Ru4Zn2GaGe [P4/mmm] by DFT-r2SCAN → lattice constant a 4.229 Å, lattice constant c 5.984 Å
Cs2PbGe2Te4 [C2/m] by DFT-PBEsol → volume 35.7 Å³/atom
RbPtO₆I [P312, no. 149], (11-20) face, 5.2 Å film by DFT-HSE06 → ionization energy 7.07 eV
BaAgBiTe₃ [P2₁/m, no. 11], Se(Te) defect (6-fold site), 4.17% Se by DD-RSH-CAM → calculated widest gap near the Fermi level 1.494 eV, calculated gap between filled and empty levels 1.494 eV
Fe₆BSi₂ [P-62m, no. 189] by DFT-PBEsol → density 7.133 g/cm³, mean distance to the nearest neighbour 2.234 Å, lattice constant a 6.126 Å, lattice constant c 2.879 Å, mean distance from Si to its 9 nearest neighbours 2.379 Å
ordered CdS₀.₅Te₀.₅ [I-42d, no. 122] by DFT-r2SCAN → mean electron mass 0.11 m_e
α-GaF₃, v(F)[0] defect, 32-atom cell by DFT-HSE06 → calculated widest gap near the Fermi level 5.214 eV, calculated gap between filled and empty levels 1.175 eV, net spin moment of the cell 1 μB, largest spin moment on one atom 0.056 μB; vs expt.: undoped GaF3 (rhombohedral, R-3c): band gap 9.6 eV
RuCuZn₂ [R-3m, no. 166], (11-20) face, 13.4 Å film by SevenNet-l3i5 (machine-learned potential) → surface energy 1.56 J/m2